Computed values

We ran WC on Ba1 C2 Mg1 N4 (R-3m) and found that its effective mass of electrons is 0.69 m_0.
When Zr2Pt2Se7Te (P3m1) is calculated with rev-vdW-DF2, the unit-cell edge length a is 3.805 Å, the cell length c is 22.65 Å, the ρ_calc is 7.325 g/cm3 and the average nearest-neighbor distance ⟨d_NN⟩ is 2.636 Å.